First-principles data

* intermediate formed when H₂O₂ oxidizes the Si-Ge bond of the SiGe model cluster SiF₃-Ge(SiH₃)₃ in water, 3 further explicit waters, etchant at 1 mol/L, multistep oxidation; at this point: adduct: B3LYP-D4/C-PCM r(Si–Ge_leaving) 2.411 Å, new Si–O bond length 1.799 Å, bond angle between the newly attached and departing groups 85 °
* first transition state for acid hydrolysis with H₃O⁺ of the SiGe cluster model SiH(GeH₃)(OH)-GeH₃ at its Si-Ge bond, in water, 3 further explicit waters, etchant at 1 mol/L, direct path with no adduct; at this point: Si-O forms, Si-Ge breaks and H transfer: B3LYP-D4/C-PCM r(Si–Ge_leaving) 3.350 Å, magnitude of the imaginary wavenumber 53 cm^-1, Si-O distance (forming bond) 1.699 Å, entering group–reaction centre–leaving group angle 177 °
* intermediate of Si-Ge bond oxidation by ClO⁻ in water, computed on the SiH(OH)₂-GeH₃ cluster model of SiGe, 3 further explicit waters, etchant at 1 mol/L, multistep oxidation; at this point: adduct: B3LYP-D4/C-PCM r(Si–Ge_leaving) 2.435 Å
* the second transition state in the aqueous cleavage of the Si-Ge bond of Si(GeH3)2(OH)-GeH3 (a cluster model of SiGe) by OH⁻ with N(CH3)4⁺, 3 further explicit waters, etchant at 1 mol/L, its parts already together, associative path; at this point: Si-Ge breaks: B3LYP-D4/C-PCM (remark: the vibrations don't confirm a saddle) r(Si–Ge_leaving) 2.976 Å, magnitude of the imaginary wavenumber 18 cm^-1
* second intermediate in the aqueous cleavage of the Si-Ge bond of SiH(GeH₃)₂-GeH₃ (a cluster model of SiGe) by OH⁻ with N(CH₃)₄⁺, 3 further explicit waters, etchant at 1 mol/L, its parts already together, associative path; at this point: with the bond broken and a new group on the center: B3LYP-D4/C-PCM r(Si–Ge_leaving) 4.334 Å, new Si–O bond length 1.664 Å, bond angle between the newly attached and departing groups 41 °
* second transition state in the aqueous oxidation of the Si-Ge bond of SiH2(OH)-GeH3 (a cluster model of SiGe) by H2O2 with HCl, 3 further explicit waters, etchant at 1 mol/L, its parts already together, multistep oxidation; at this point: Ge-O forms, Si-Ge breaks, O-O breaks and 2 H transfers: B3LYP-D4/C-PCM r(Si–Ge_leaving) 2.507 Å, magnitude of the imaginary wavenumber 452 cm^-1
* the first transition state in the aqueous oxidation of the Si-Ge bond of Si(GeH3)(OH)2-GeH3 (a cluster model of SiGe) by H2O2, 2 further explicit waters, etchant at 1 mol/L, multistep oxidation; at this point: Si-O forms and 2 H transfers: B3LYP-D4/C-PCM r(Si–Ge_leaving) 2.405 Å, magnitude of the imaginary wavenumber 227 cm^-1, Si-O distance (forming bond) 1.937 Å, entering group–reaction centre–leaving group angle 90 °
* the first transition state in the aqueous cleavage of the Si-Ge bond of SiH-Ge at a corner of a ten-atom cage cut from silicon and capped with H, as on a (111) face, with Si elsewhere (a cluster model of SiGe) by water, 3 further explicit waters, in pure water, associative path; at this point: Si-O forms and 2 H transfers: B3LYP-D4/C-PCM r(Si–Ge_leaving) 2.911 Å, magnitude of the imaginary wavenumber 509 cm^-1, Si-O distance (forming bond) 1.795 Å, entering group–reaction centre–leaving group angle 177 °